Ru2Co in P-6m2 / DFT (r2SCAN) / net moment: 0.5 μB/atom
Co5MoTi6 in Immm, orthorhombic, (001) facet, film 18.8 angstroms in thickness / DFT (r2SCAN) (remark: doubtful) / net moment: 0.2 μB/atom
CMn8N in Fm-3m, cubic / hybrid DFT (HSE06) / net moment: 3.1 μB/atom
CoGaMnPt in F-43m, cubic / DFT (LDA) / net moment: 1.2 μB/atom
TiAgAuGa in P4/nmm / TM / net moment: 0.2 μB/atom
AgEuFSe, (101)-cut slab, thickness ≈ 11 Å, Te substituted for the outermost Se / DFT (PBEsol) / net moment: 1.7 μB/atom
MnSe4Sn in P2/m, monoclinic, 2D sheet, number of layers: 3 / DFT (LDA) / net moment: 0.5 μB/atom
Au2MnZn in Fm-3m, cubic / DFT (r2SCAN) / net moment: 1.1 μB/atom; vs experiment: Au2MnZn (B2, Pm-3m): saturation moment per atom = 1.15 μB
Co in P6/mmm / DFT (r2SCAN) / net moment: 1.8 μB/atom; vs experiment: Co (phase not stated): saturation moment per atom = 1.72 μB (saturation, low temperature)
CaFeGe2Mn in I-4m2, tetragonal, (100) facet, film 3.9 angstroms in thickness / DFT (r2SCAN) / net moment: 1.0 μB/atom
Fe3GaTa2 in P63/mmc, hexagonal, (10-10) facet, film 8.3 angstroms in thickness / HSEsol / net moment: 1.3 μB/atom
AlCoMnPt in F-43m, cubic, (110) facet, film 8.4 angstroms in thickness / GAM / net moment: 1.4 μB/atom
CrSe8V3 in R-3m, rhombohedral, 2D sheet, number of layers: 2 / SCAN+rVV10 / net moment: 0.5 μB/atom
MnFe2Ni in I4/mmm, (100) surface, 6.9 Å film / HISS / net moment: 2.8 μB/atom
RuNi3Cu2 in P3m1, (11-20) surface, 3.8 Å film / DFT (r2SCAN) / net moment: 0.7 μB/atom
Co3Ni4V in I4/mmm, tetragonal, (100) facet, film 3.4 angstroms in thickness / PBEsol+SOC (remark: doubtful) / net moment: 0.7 μB/atom